Crystal & Functional & Remark & Result \\
\hline
a-Mg–Si–Al–O (23.2 at.% Mg, 15.8 at.% Si, 2.5 at.% Al and 58.5 at.% O) & a learned potential & - & mass per unit volume 2.731 g cm⁻³; atomic density (N) 81.791 atoms/nm³; average cation coordination 4.511 \\
a-Al–Nb–O (31.6 at.% Al, 6 at.% Nb and 62.4 at.% O) & r2SCAN+rVV10 & a learned potential made the glass & mass per unit volume 3.66 g cm⁻³ \\
a-Y–Al–O (32.4 at.% Y, 7.6 at.% Al and 60 at.% O) & r2SCAN+rVV10 & a learned potential made the glass & mass per unit volume 4.83 g cm⁻³ \\
amorphous Ti65Hf23Nb12 oxide & r2SCAN+rVV10 & a learned potential made the glass & density (d) 5.462 g cm⁻³; Young's modulus 129.488 GPa; average cation CN 5.974; average nearest-neighbor bond length 1.995 Å; formation energy per atom -3.336 eV per atom \\
a-Si–B–O–N (37.2 at.% Si, 5.1 at.% B, 9.2 at.% O and 48.5 at.% N) & r2SCAN+rVV10 & a learned potential made the glass & density (d) 2.881 g cm⁻³; Young's modulus 217.566 GPa; average cation CN 3.882; average nearest-neighbor bond length 1.701 Å; formation energy per atom -1.283 eV per atom \\
a-GeTeSe (atomic ratio Ge:Te:Se = 6:83:11) & r2SCAN+rVV10 & a learned potential made the glass & density (d) 5.549 g cm⁻³; Young's modulus 19.594 GPa; average CN 2.353; average nearest-neighbor bond length 2.762 Å; formation energy per atom 0.084 eV per atom \\
a-Si–Al–O–N (30.8 at.% Si, 11.4 at.% Al, 15.6 at.% O and 42.2 at.% N) & r2SCAN+rVV10 & a learned potential made the glass & mass per unit volume 3.03 g cm⁻³ \\
a-SbTe (atomic ratio Sb:Te = 37:63) & r2SCAN+rVV10 & a learned potential made the glass & mass per unit volume 5.90 g cm⁻³ \\
a-AsSbSe (atomic ratio As:Sb:Se = 19:31:50) & r2SCAN+rVV10 & a learned potential made the glass & density (d) 5.061 g cm⁻³; Young's modulus 18.043 GPa; average CN 2.593; average nearest-neighbor bond length 2.599 Å; formation energy per atom -0.101 eV per atom \\
a-Hf–La–Al–Si–O (10.9 at.% Hf, 10.9 at.% La, 7.7 at.% Al, 6.9 at.% Si and 63.6 at.% O) & r2SCAN+rVV10 & a learned potential made the glass & density (d) 5.997 g cm⁻³; Young's modulus 105.153 GPa; average cation CN 5.727; average nearest-neighbor bond length 2.143 Å; formation energy per atom -3.523 eV per atom \\
a-GeTeSe (atomic ratio Ge:Te:Se = 24:14:62) & r2SCAN+rVV10 & a learned potential made the glass & density (d) 4.381 g cm⁻³; Young's modulus 14.556 GPa; average CN 2.497; average nearest-neighbor bond length 2.425 Å; formation energy per atom -0.127 eV per atom \\
a-Si–Y–Al–O (15.2 at.% Si, 12.2 at.% Y, 9.6 at.% Al and 63 at.% O) & r2SCAN+rVV10 & a learned potential made the glass & density (d) 3.663 g cm⁻³; Young's modulus 98.784 GPa; average cation CN 4.978; average nearest-neighbor bond length 1.979 Å; formation energy per atom -3.337 eV per atom \\
a-Zr–La–O (23 at.% Zr, 12.4 at.% La and 64.6 at.% O) & r2SCAN+rVV10 & a learned potential made the glass & density (d) 5.799 g cm⁻³; Young's modulus 122.397 GPa; average cation CN 6.676; average nearest-neighbor bond length 2.269 Å; formation energy per atom -3.724 eV per atom \\
amorphous Ni48Zr27P25 & r2SCAN & a learned potential made the glass & mass per unit volume 7.15 g cm⁻³ \\
a-SbS (atomic ratio Sb:S = 52:48) & r2SCAN+rVV10 & a learned potential made the glass & density (d) 4.581 g cm⁻³; Young's modulus 22.674 GPa; average CN 2.593; average nearest-neighbor bond length 2.598 Å; formation energy per atom -0.126 eV per atom \\
a-GeTeS (atomic ratio Ge:Te:S = 19:47:34) & r2SCAN+rVV10 & a learned potential made the glass & mass per unit volume 4.41 g cm⁻³ \\
a-Hf–Pb–Si–O (28.8 at.% Hf, 4.2 at.% Pb, 1.7 at.% Si and 65.3 at.% O) & r2SCAN+rVV10 & a learned potential made the glass & density (d) 8.893 g cm⁻³; Young's modulus 128.551 GPa; average cation CN 6.090; average nearest-neighbor bond length 2.135 Å; formation energy per atom -3.474 eV per atom \\
a-GeSbSe (atomic ratio Ge:Sb:Se = 44:24:32) & r2SCAN+rVV10 & a learned potential made the glass & mass per unit volume 5.24 g cm⁻³ \\
amorphous Sn72Al19Ga9 oxide & r2SCAN+rVV10 & a learned potential made the glass & density (d) 6.008 g cm⁻³; Young's modulus 131.747 GPa; average cation CN 5.531; average nearest-neighbor bond length 2.015 Å; formation energy per atom -2.006 eV per atom \\
WMoB metallic glass (atomic ratio W:Mo:B = 59:31:10) & r2SCAN & a learned potential made the glass; some cells are partly ordered & mass per unit volume 15.1 g cm⁻³ \\
glassy Co-Ta-Fe-B (11 at.% Ta, 10 at.% Fe and 7 at.% B, balance Co) & r2SCAN & a learned potential made the glass & mass per unit volume 10.0 g cm⁻³ \\
a-Ta–Nb–Hf–O (22.6 at.% Ta, 3.5 at.% Nb, 2.9 at.% Hf and 71 at.% O) & r2SCAN+rVV10 & a learned potential made the glass & mass per unit volume 7.16 g cm⁻³ \\
a-GeSbTe (atomic ratio Ge:Sb:Te = 17:39:44) & r2SCAN+rVV10 & a learned potential made the glass & mass per unit volume 5.84 g cm⁻³ \\
CoTiB metallic glass (atomic ratio Co:Ti:B = 61:19:20) & r2SCAN & a learned potential made the glass & mass per unit volume 7.39 g cm⁻³ \\
ZrNiNb metallic glass (atomic ratio Zr:Ni:Nb = 75:14:11) & r2SCAN & a learned potential made the glass & density (d) 6.916 g cm⁻³; average CN 12.384; average nearest-neighbor bond length 3.096 Å; formation energy per atom 0.012 eV per atom \\
a-Al–La–Si–O (21 at.% Al, 12 at.% La, 5.8 at.% Si and 61.2 at.% O) & r2SCAN+rVV10 & a learned potential made the glass & density (d) 4.191 g cm⁻³; Young's modulus 96.753 GPa; average cation CN 5.148; average nearest-neighbor bond length 2.095 Å; formation energy per atom -3.379 eV per atom \\
a-Si–Al–O–N (33.6 at.% Si, 5.9 at.% Al, 29 at.% O and 31.4 at.% N) & r2SCAN+rVV10 & a learned potential made the glass & mass per unit volume 2.86 g cm⁻³ \\
amorphous Si10Ge6S84 & a learned potential & - & mass per unit volume 1.948 g cm⁻³; atomic density (N) 34.414 atoms/nm³; mean coordination number (MCN) 2.327 \\
a-Zr–Nb–O (18.7 at.% Zr, 12.5 at.% Nb and 68.8 at.% O) & r2SCAN+rVV10 & a learned potential made the glass & mass per unit volume 5.16 g cm⁻³ \\
TaNbAl metallic glass (atomic ratio Ta:Nb:Al = 59:23:18) & r2SCAN & a learned potential made the glass & density (d) 12.273 g cm⁻³; average CN 12.613; average nearest-neighbor bond length 2.960 Å; formation energy per atom 0.027 eV per atom \\
amorphous Si80Al20 oxynitride with 73% N & r2SCAN+rVV10 & a learned potential made the glass & density (d) 2.945 g cm⁻³; Young's modulus 215.847 GPa; average cation CN 4.088; average nearest-neighbor bond length 1.751 Å; formation energy per atom -1.571 eV per atom \\
a-Si–Ba–B–O (26.2 at.% Si, 8.4 at.% Ba, 1.8 at.% B and 63.6 at.% O) & r2SCAN+rVV10 & a learned potential made the glass & density (d) 3.146 g cm⁻³; Young's modulus 50.411 GPa; average cation CN 4.674; average nearest-neighbor bond length 2.037 Å; formation energy per atom -3.038 eV per atom \\